{"formula": "BF(a) + H(a) → HF(a) + B(a) on Pt(111)", "xc": "harmonic transition-state theory on RPBE//rev-vdW-DF2", "remark": "the saddle is only one stage's, and another may be higher; DFT didn't follow the whole path", "log10 of the forward rate constant in s⁻¹ at 200 °C, per site at unit coverages": -12.7, "log10 of the forward rate constant in s⁻¹ at 300 °C, per site at unit coverages": -8.2, "log10 of the forward rate constant in s⁻¹ at 400 °C, per site at unit coverages": -5.1, "log10 of the site-normalized backward rate constant in s⁻¹ at unit coverages, 300 °C": 8.4}
{"formula": "rutile GeO2", "sg": "P42/mnm, No. 136", "case": "technetium replacing germanium, charge +2, spin 1/2, about D2h symmetry, nucleus: Ge with 6 O at 1.85 to 1.99 Å, 3.5 Å from the atom with the most spin, mean of 4 alike", "xc": "r²SCAN on HSE06 geometries", "remark": "the sign means little, as η is near 1", "CQ(⁷³Ge) [MHz]": -19.6}
{"formula": "adsorbed AlCl3I → adsorbed AlCl2I + adsorbed Cl on η2-CuAl(001) with Al/Cu termination, lattice axes labelled so that b < c < a", "xc": "RPBE//rev-vdW-DF2", "remark": "the top lies below the separated reactants or products", "forward barrier Ea,fwd, referenced to the adsorbed reactant [eV]": -0.01}
{"formula": "a regular As-As bond near the interface of Al2O3 on As-terminated In0.5Ga0.5As(001)", "case": "1.2 Å into the In0.5Ga0.5As from interface 2, the lower As-terminated (001) face of In0.5Ga0.5As against Al2O3, total charge 0, reaction: among the atoms of As-As + HF, a step that breaks As-H, As-As and Al-F and forms As-As, As-H, Al-O, Al-F, O-Al and Al-F", "xc": "HISS", "remark": "one path at one site in one model; not checked against measurements", "energy change of the reaction (products minus reactants) [eV]": -0.97}
{"formula": "amorphous In-Ga oxide (In:Ga = 1:5)", "case": "Ga atom (neighbours O at 1.81, 1.88 and 1.93 Å; nearest metal Ga at 2.79 Å; 1.62 Å from the defect) with the most spin in its sphere at an O vacancy with one H 3.0 Å away (charge 0; as H on metal; the missing O was bonded to 3 Ga; the metals nearest to the vacant site are Ga at 1.6 Å, Ga at 1.8 Å, Ga at 2.2 Å, Ga at 3.5 Å and Ga at 3.5 Å)", "xc": "DFT (r2SCAN)", "remark": "a learned potential made the glass; this form is never the stable one in HSE06", "s-like net spin within the atom's PAW radius [electrons]": 0.104, "np↑ − np↓ within the atomic PAW sphere [electrons]": 0.105, "d-orbital spin population in the atom's PAW sphere [electrons]": 0.012}
{"formula": "near-interface trivalent silicon (two Si back bonds, one O back bond), HfSiO4 on Si(001)", "case": "0.7 Å into the Si from interface 1, the upper (001) face of Si against HfSiO4, total charge +1, reaction: Si-H + H on an anion → bare Si + H2", "xc": "DFT (r2SCAN)", "remark": "one path at one site in one model; the reactants have a lower arrangement; the same calculation in HSE06 missed its lab check", "activation energy of the forward reaction [eV]": 0.55, "energy change of the reaction (products minus reactants) [eV]": 0.42}
{"formula": "gas-phase reaction Al(NH2)F2 + NH3 → Al(NH2)2F + HF", "xc": "PBE0-D3(BJ)//ωB97X-D3(BJ)", "ΔrH(298 K) [kJ mol⁻¹]": 88.0}
{"formula": "aqueous-phase hydrolysis by H2O of the Si–O bond of the SiO_xN_y model cluster Si(OH)3-OSi(NH2)3", "case": "3 further explicit waters, in pure water, associative path", "xc": "ωB97M-V/SMD//B3LYP-D4", "remark": "this method missed its lab check", "gas-phase electronic component of the free-energy barrier at 25 °C [kJ mol⁻¹]": 23.8, "contribution of implicit solvation to the free energy of activation at 25 °C [kJ mol⁻¹]": -7.1, "ZPE part of the Gibbs barrier (25 °C) [kJ mol⁻¹]": 8.2, "finite-temperature enthalpy correction to the Gibbs free energy barrier (without ZPVE) at 25 °C [kJ mol⁻¹]": -6.9, "activation entropy term −TΔS‡ at 25 °C [kJ mol⁻¹]": 59.1}
{"formula": "V_GaH_2 near the interface of amorphous Al2O3 on amorphous InGaZnO4", "case": "2.2 Å into the amorphous InGaZnO4 from interface 1", "xc": "DFT (r2SCAN)", "remark": "one site in one model; this method missed its lab check", "d(O-H), q = +1 [Å]": 0.996, "harmonic-approximation O-H stretch wavenumber ν̃ at q = +1 [1/cm]": 3122, "anharmonic O–H stretch-mode frequency at charge state +1 [1/cm]": 2755, "harmonic O–D stretching frequency, charge state +1 [1/cm]": 2273, "anharmonic O-D stretch wavenumber at charge state +1 [1/cm]": 2083}
{"formula": "F/α-cristobalite SiO2(101) at a coverage of 4.9 nm⁻²", "case": "etch step (*O)3SiF + HF(g) + NH3(g) → (*O)2SiF2 + *OH + NH3(g) (HF breaking the Si-O back bond, with NH3 as the proton's relay), 1.63 nm² cell", "xc": "rev-vdW-DF2//r²SCAN+rVV10", "remark": "r2SCAN+rVV10 missed its lab check on barriers; a higher saddle may lie on the way; the saddle covers only a later part of the step", "energy barrier from the adsorbed reactants to the transition state [eV]": 0.76, "ΔETS vs. isolated reactants [eV]": -0.29, "largest forward energy span between any two states of the reaction profile, including desorption [eV]": 0.76}
{"formula": "free-standing (111) slab of polar orthorhombic (Pca21) ZrO2 with 6 cation layers", "case": "polar axis c, 1×2 cell, with 2 × (OH⁻ added on the positive face and H⁺ added on the negative face), doped with 1 Si for Zr per 92 Å² cell, dopants in the outermost cation layer at the polarization's positive face", "xc": "PBEsol on r²SCAN+rVV10 geometries", "remark": "not checked against measurements; includes a lasting rearrangement of the host", "solution energy with α-cristobalite consumed and monoclinic ZrO2 released [eV per Si]": 0.251}
{"formula": "cubic In2O3", "case": "tin replacing indium adjacent to an indium vacancy, on the In site with 6 O neighbours at a mean 2.18 Å and the In site with 6 O neighbours at a mean 2.19 Å, net spin 1 μB at charge +1 and 0 μB at charge 0", "xc": "DD-r²SCAN", "remark": "one charge is never the lowest (negative U)", "configuration-coordinate difference ΔQ between the q = +1 and q = 0 equilibrium geometries [amu^½ Å]": 3.42, "largest shift in atomic position between the relaxed +1 and 0 charge states [Å]": 0.13}
{"formula": "initially bare Cu(111), then modified (added S: 4.6 per nm²)", "case": "recoil ejection of S from the surface, kick along the outward normal to the S atom, which has 3 S-Cu bonds to the surface and is outermost, 0.66 nm² cell at 0 K, one trajectory after a recoil of 4.938 eV", "xc": "r²SCAN molecular dynamics", "height of the S atom above its initial position at 9.9 fs [Å]": 0.52, "height of the S atom above its initial position at 22.65 fs [Å]": 1.04, "height of the S atom above its initial position at 41.25 fs [Å]": 1.56, "height of the S atom above its initial position at 66.42 fs [Å]": 2.03, "height of the S atom above its initial position at 108.89 fs [Å]": 2.53}
{"formula": "N on Si's site with added H near the interface of SiO2 on Si0.75Ge0.25(001) strained to Si", "case": "2.4 Å into the Si0.75Ge0.25 from interface 1", "xc": "hybrid DFT (HSE06)", "remark": "one site in one model", "net spin magnetic moment in charge state -2 [Bohr magnetons]": 0.00, "largest Hirshfeld-projected spin on any one atom, an Si atom, charge state -2 [Bohr magnetons]": -0.08}
{"formula": "InAl3As4", "sg": "P-43m", "case": "Ru on In's site, an ordered alloy", "xc": "r²SCAN with HSE06 band edges", "remark": "less sure for a partly filled d or f shell; a charge may not be stable", "(-1/-2) thermodynamic transition level above the valence band edge [eV]": 1.90, "(-1/-2) thermodynamic transition level below the conduction band edge [eV]": 0.26}
{"formula": "second transition structure along the aqueous reaction pathway for water-induced Si–O scission in SiO2 modeled as a SiF3-OSiH3 cluster", "case": "1 further explicit water, in pure water, associative path; at this point: 2 H transfers", "xc": "ωB97M-V/SMD//B3LYP-D4", "WBI(Si–O_leaving)": 0.57, "IAO atomic charge at the Si centre [e]": 2.02, "intrinsic atomic orbital (IAO) charge of the departing oxygen [e]": -1.03}